First-principles data

Hf2Au3Cu [P4mm], (110) surface, 4.9 Å film | optB88-vdW (remark: doubtful: it includes the strain energy of another functional's geometry) | E_surf: 1.4 J m-2